First-principles data

formula	symmetry	case	theory	result
Ca2YCu4Ge4	C2/m	Hf substituting for Ca, 1 in 6	PBEsol	density of states within about 0.4 eV of the Fermi level 0.355 states/eV per atom
FeNiPd<sub>2</sub>	P2/m	neutral Ni-on-Pd antisite (next to 2 Fe, 4 Ni and 6 Pd), 32-atom cell	LDA	density of states within about 0.4 eV of the Fermi level 1.050 states/eV per atom; spin polarisation near the Fermi level -60.93 %; net spin moment of the cell 34.14 μB; largest spin moment on one atom 2.958 μB
Pt<sub>3</sub>SSe<sub>4</sub>Te	P3m1	Fe substituting for Te, 1 in 4	rVV10	density of states within about 0.4 eV of the Fermi level 0.339 states/eV per atom; spin polarisation near the Fermi level -2.98 %; net spin moment of the cell 2.934 μB; largest spin moment on one atom 3.034 μB
AlNi<sub>4</sub>PPd	P4/mmm	Cu substituting for Pd, 1 in 4	LDA	density of states within about 0.4 eV of the Fermi level 0.336 states/eV per atom